DFT results

| Crystal | Symmetry | System | Method | Remark | Result |
|---|---|---|---|---|---|
| In-Zn-O in the amorphous phase (In:Zn at. ratio 1:3) | - | O atom (neighbours Zn at 1.93 Å (which has 3 O), Zn at 2.00 Å (4 O), In at 2.09 Å (5 O), In at 2.13 Å (6 O); 2.77 Å from the defect) at an O vacancy holding one H (charge +1; as H on metal; the missing O was bonded to 2 In and 2 Zn; nearest metals Zn at 1.8 Å, Zn at 2.3 Å, In at 2.5 Å, In at 2.6 Å and Zn at 2.8 Å) | r²SCAN ΔSCF | not checked against measurements; a learned potential made the glass; without the cell's charged background, about 0.2 eV higher per unit of positive charge | XPS chemical shift ΔEb of the O 1s level relative to its mean in the defect-free film -0.21 eV |
| bixbyite In2O3 | Ia-3 | Au on In's site, charge +2, on the In site with 6 O at 2.18 Å, atom: O with 1 Au at 2.03 Å and 3 In at 2.23 to 2.29 Å, 2.0 Å from the defect | r²SCAN ΔSCF | such values missed their lab check | ΔBE(O 1s) vs. defect-free bulk 1.33 eV; initial-state component of the oxygen 1s XPS chemical shift, referenced to the defect-free host 1.78 eV; core-hole screening component of the oxygen 1s XPS chemical shift vs. the defect-free crystal -0.45 eV |
| amorphous multicomponent oxide with In, Ga and Zn cations in a mole ratio of 1:1:2 | - | O atom (of a hydroxyl; neighbours Zn at 1.97 Å (which has 4 O), In at 2.13 Å (6 O); H at 0.986 Å; 0.99 Å from the defect) at interstitial H (charge +1; as a hydroxyl; nearest metals Zn at 2.6 Å, In at 2.6 Å, In at 2.8 Å, Zn at 2.8 Å and Ga at 3.0 Å) | LAK ΔSCF on r²SCAN geometries | a learned potential made the glass; without the cell's charged background, about 0.2 eV higher per unit of positive charge | XPS chemical shift ΔEb of the O 1s level relative to its mean in the defect-free film 1.17 eV |
| HfO2/SiO2 on Si(001) (model 2) | - | O atom (bonded to 2 Si at 1.62 to 1.67 Å with an angle of 144°; 3.0 Å from the defect's centre; 1.0 Å into the amorphous SiO2 from the Si/SiO2 interface at the channel's upper face) at a Si dangling bond (backed by three Si) (charge 0; spin moment 1 μB; 0.8 Å into the Si from the Si/SiO2 interface at the channel's upper face) in a stack | HSE06 ΔSCF | atoms' shifts narrowly missed their lab check; one small model of the interface; the mean of any spin-split line | O 1s core-level shift relative to the mean binding energy inside the defect-free amorphous SiO2 on the channel's upper face -0.95 eV |